Calculated properties

According to r²SCAN, the Co7Cu (100) surface (Imm2) (6.1 Å thick layer) has a WF of 4.4 eV.
According to r2SCAN+SOC, the (0001) surface of InAu3Sn3 (R-3) (11.9 Å film) has a WF of 4.4 eV.
According to GGA-PBEsol, the Co2Ni3Al2 (100) surface (C2/m) (7.5 Å thick layer) has a WF of 4.3 eV.
According to HISS, the SrNi2In2 (001) surface (C2/m) (9.6 Å thick layer) has a WF of 4.0 eV.
According to LDA, the Mg2Pt3Al (010) surface (Cmmm) (12.3 Å thick layer) has a WF of 4.6 eV.
According to r²SCAN, the (010) surface of Ba3Zn4Ge2 (C2/m) (8.8 Å film) has a WF of 2.6 eV.
At the r²SCAN level, the Sc2IrAg (110) surface (Fm-3m) (6.9 Å thick layer) shows a WF of 3.9 eV.
At the mBEEF level, a (110) slab of Sc2PtPd (~9 Å thick, outermost Pd replaced by Ni) shows a WF of 3.6 eV.
At the GGA-PBEsol level, a (110) slab of YSc2Cu (≈8-Å-thick layer, indices in the ordered crystal's lattice basis) shows a WF of 3.3 eV.
According to BEEF-vdW, a (100) slab of SrPt2ZnGe (≈9-Å-thick layer, indices in the ordered crystal's lattice basis) has a WF of 4.0 eV.
At the r2SCAN+SOC level, the Ta3Nb2W5 (110) surface (P2/m) (4.7 Å thick layer) shows a WF of 4.0 eV.
At the TM level, a (001) slab of TaPd2 (slab thickness of about 12 Å) shows a WF of 5.1 eV.